Task: estimate the ωB97M-V//ωB97X-D3(BJ) result for the gas-phase dissociative ionization e⁻ + MgCp(NCO) → Mg(NCO) + Cp⁺ + 2 e⁻ (remark: not checked against measurements).
Answer: thermochemical threshold at 0 K 11.97 eV

Task: estimate the CCSD(T)//ωB97X-D3(BJ) result for the gas-phase ion-pair formation e⁻ + InMe2(OH2) → InMe(OH2)⁺ + CH3⁻ + e⁻ (remark: not checked against measurements).
Answer: thermochemical threshold at 0 K 7.88 eV

Q: What does ωB97M-V//ωB97X-D3(BJ) give for the gas-phase ion-pair dissociation e⁻ + SbCl₂Br → SbCl₂⁺ + Br⁻ + e⁻ (remark: not checked against measurements)?
A: The thermochemical threshold at 0 K is 7.79 eV.

Task: estimate the PBE0-D3(BJ)//ωB97X-D3(BJ) result for the gas-phase electron-impact dissociative ionization POBr₂ + e⁻ → O⁺ + PBr₂ + 2e⁻ (remark: not checked against measurements).
Answer: thermochemical threshold at 0 K 18.60 eV

Task: estimate the CCSD(T)//ωB97X-D3(BJ) result for the gas-phase dissociative electron attachment e⁻ + SiMe3(NHMe) → SiMe2(NHMe) + CH3⁻ (remark: not checked against measurements).
Answer: thermochemical threshold at 0 K 3.83 eV

Task: estimate the PBE0-D3(BJ)//ωB97X-D3(BJ) result for the gas-phase dissociative electron attachment e⁻ + BMe2(iPr) → BMe2⁻ + iPr (remark: not checked against measurements).
Answer: thermochemical threshold at 0 K 3.99 eV

Task: estimate the r2SCAN-D4//ωB97X-D3(BJ) result for the gas-phase dissociative ionization e⁻ + Ru(CO)(CNMe) → Ru(CO)⁺ + CNMe + 2 e⁻ (CNMe: methyl isocyanide) (remark: not checked against measurements; a ground state's spin is unsure).
Answer: thermochemical threshold at 0 K 9.86 eV

Task: estimate the ωB97M-V//ωB97X-D3(BJ) result for the gas-phase dissociative electron attachment e⁻ + Mo(iPr)F5 → Mo(iPr)F4 + F⁻ (remark: not checked against measurements).
Answer: thermochemical threshold at 0 K -0.08 eV

Task: estimate the r2SCAN-D4//ωB97X-D3(BJ) result for the gas-phase dissociative ionization e⁻ + La(SiH3)Cl2 → LaCl2⁺ + SiH3 + 2 e⁻ (remark: not checked against measurements).
Answer: thermochemical threshold at 0 K 8.12 eV

Task: estimate the B2GP-PLYP-D3(BJ)//ωB97X-D3(BJ) result for the gas-phase dissociative electron attachment e⁻ + B(OEt)2 → B(OEt)⁻ (as loosely held pieces) + OEt (remark: not checked against measurements; a structure keeps a stray imaginary mode).
Answer: thermochemical threshold at 0 K 2.76 eV

Q: What does r2SCAN-D4//ωB97X-D3(BJ) give for the gas-phase electron-impact dissociative ionization e + SO₂Cl → SOCl⁺ + O + 2e (remark: not checked against measurements)?
A: The thermochemical threshold at 0 K is 13.45 eV.

Task: estimate the ωB97M-V//ωB97X-D3(BJ) result for the gas-phase dissociative electron attachment e⁻ + Rh(O)H → RhH⁻ + O (remark: not checked against measurements).
Answer: thermochemical threshold at 0 K 2.73 eV

Q: What does r2SCAN-D4//ωB97X-D3(BJ) give for gas-phase negative ion formation via e⁻ + BaCl₂ → BaCl⁻ + Cl (remark: not checked against measurements)?
A: The thermochemical threshold at 0 K is 4.22 eV.

Task: estimate the ωB97M-V//ωB97X-D3(BJ) result for the gas-phase dissociative ionization e⁻ + La(SH) → La⁺ + SH + 2 e⁻ (remark: not checked against measurements; spin-contaminated; an atom's spin-orbit lowering may be too small).
Answer: thermochemical threshold at 0 K 9.29 eV

Q: What does CCSD(T)//ωB97X-D3(BJ) give for the gas-phase dissociative ionization e⁻ + Ir(allyl)2 → Ir(allyl)⁺ + allyl + 2 e⁻ (remark: not checked against measurements)?
A: The thermochemical threshold at 0 K is 10.67 eV.

Q: What does CCSD(T)//ωB97X-D3(BJ) give for the gas-phase dissociative ionization e⁻ + AlMe(OH2) → Al(OH2) + CH3⁺ + 2 e⁻ (remark: not checked against measurements; a structure keeps a stray imaginary mode)?
A: The thermochemical threshold at 0 K is 12.81 eV.